With TASK, we obtain for Al2SSeTe in P1, #1 (P1 ordering, 62% unlike pairs) a hole effective mass (harmonic mean over directions) of 1.049 mₑ and a median of the energy distribution of optical transitions of 7.109 eV.

With DFT-PBEsol, we obtain for Co2TaSi2 in I4/mmm, #139 (+2.4% biaxial strain parallel to (100), zero out-of-plane strain) a DOS near EF (about ±0.2 eV) of 0.510 states/eV per atom, an energy difference ΔE with respect to the unstrained lattice of 22.18 meV per atom and a mean in-plane normal stress in the tension-positive convention of 11.41 GPa.

Calculations on CrMn2I6 in C2/m, #12 ((001) plane strained biaxially by +1%) with PBEsol+DMFT yield a largest long-lived d-shell local moment in the paramagnetic state of 4.881 Bohr magnetons and a largest instantaneous d-shell magnetic moment of 4.893 Bohr magnetons.

With DFT (LDA), we obtain for ScAl2B6 in P6/mmm, #191 a formation energy from the elements of -0.37 eV/atom.

With PET-OMat-S (machine-learned potential), we obtain for ZnPbHg4S2Se4 in Cm, #8 a volume of 29.5 Å³ per atom.

With DFT-HSE06, we obtain for AgGaSe2 in P-4m2 a calculated Eg of 0.89 eV. Measurements on AgGaSe2 (chalcopyrite, I-42d) find a band gap of 1.8 eV (298 K, direct).

With DFT-PBEsol, we obtain for K2CdTiO4 in I-4 a me* of 0.67 mₑ.

Calculations on MoCoSi in Pnma, #62 with DFT (LDA) yield a DOS near EF (about ±0.4 eV) of 0.829 states/eV per atom.

Calculations on In4MnPd5 in P4/mmm (on the lattice of Mg4MnPd5) with MS-B86bl (remark: doubtful) yield a DOS near EF (about ±0.2 eV) of 0.366 states/eV per atom.

With DFT-r2SCAN, we obtain for Sr2PtZn3Ga4 in P-4m2 a formation energy from the elements of -0.51 eV/atom.

Calculations on Sn4SiGe3 in Pmm2 with OFR2 (remark: doubtful: it includes the strain energy of another functional's geometry) yield a formation energy from the elements of 0.09 eV/atom.

Calculations on K2NiF4-type calcium orthogermanate ((100) plane strained biaxially by +1.5%) with DFT-r2SCAN yield an onset of the high-absorption region (α ≥ 10/μm) of 5.127 eV, an optical reflectivity at a wavelength of 589 nm of 10.36 %, a n at 589 nm of 1.949, a k at 589 nm of 0.000, a n at 193 nm of 2.550 and a k at 193 nm of 0.440.

With SevenNet-0 (machine-learned potential), we obtain for Pb4ZnS4Se in R3m, #160 a formation energy from the elements of -0.48 eV/atom.

With DFT-r2SCAN, we obtain for carbon dioxide-V a bulk modulus K of 160 GPa. When it is measured, the bulk modulus is 136 GPa (V (partially collapsed β-cristobalite), EOS fit to 8-65 GPa data, XRD equation of state).

Calculations on PtCo3 in Pm-3m, #221 with DFT (LDA) yield a DOS near EF (about ±0.2 eV) of 1.275 states/eV per atom, a ⟨vF⟩ of 3.253 10⁵ m/s, a near-EF spin polarization of -50.18 % and a maximum atom-resolved spin moment of 1.643 Bohr magnetons.

With EV93, we obtain for Ga4NP3 in P3m1, #156 (+2% axial strain in the [1-100] direction) an optical reflectivity at a wavelength of 589 nm of 28.04 %, a n at 589 nm of 3.236, a k at 589 nm of 0.211, a n at 193 nm of 1.785 and a k at 193 nm of 2.794.

Calculations on Hf2CTe in P6_3/mmc, #194 with DFT-r2SCAN yield a volume of 17.5 Å³ per atom.

Calculations on Sn5Pb2Si3 in Imm2, #44 with DFT-HSE06 yield a calculated Eg of 0.00 eV.

With DFT-r2SCAN, we obtain for Ba2Ga2O5 in Imma, #74 a calculated minimum direct band gap of 1.732 eV.

With SevenNet-l3i5 (machine-learned potential), we obtain for Ta8CP3 in P422 a lowest Γ-point phonon frequency excluding acoustic modes (imaginary reported as negative) of 41.48 cm^-1.

Calculations on C9H5N in P-1, #2 with HSE06+D3(BJ) yield a calculated minimum direct band gap of 3.993 eV and a hole effective mass (harmonic mean over directions) of 3.355 mₑ.

Calculations on C16F8I2 in P2_1/c, #14 with TASK yield a calculated Eg of 2.57 eV.

Calculations on Nb2Co3Cu in R-3m, #166 ((10-10) plane strained biaxially by -1%) with DFT-PBEsol yield a volume of 12.3 Å³ per atom.

With DFT-HSE06, we obtain for Hf3Co2Ag3 in P-62m, #189 a DOS near EF (about ±0.2 eV) of 0.306 states/eV per atom.

Calculations on AgInSb in I4mm with DFT-PBEsol yield a calculated Eg of 0.00 eV.

Calculations on GaAl4N2As3 in I-4m2, #119 with DFT-r2SCAN yield a G_Hill of 58.69 GPa, a polycrystalline Young's modulus (Hill) of 148.6 GPa, a C11 of 195.9 GPa, a C12 of 60.49 GPa, a C13 of 80.39 GPa and a C33 of 129.3 GPa.

With AM05, we obtain for Cd2Hg2SeTe3 in P3m1, #156 (remark: doubtful: it includes the strain energy of another functional's geometry) a formation energy from the elements of -0.29 eV/atom.

Calculations on NbSnSSe3 in Cm with optPBE-vdW yield a calculated Eg of 0.00 eV.

Calculations on ZrTaTi2V2Ru2 in P-4m2, #115 with r²SCAN+D3(BJ) yield a formation energy from the elements of -0.35 eV/atom.

Calculations on V3GeSi5 in I4mm, #107 (at the lattice parameters of W3GeSi5) with DFT-PBEsol yield a DOS near EF (about ±0.2 eV) of 0.438 states/eV per atom.

Calculations on IrZn2Ge in P6_3/mmc, #194 with DFT-r2SCAN yield a DOS near EF (about ±0.2 eV) of 0.180 states/eV per atom.

Calculations on V3Zn2 in I4/mmm (+1% uniaxial strain along [110]) with PET-MAD-S 1.6 (machine-learned potential) yield a volume of 13.3 Å³ per atom.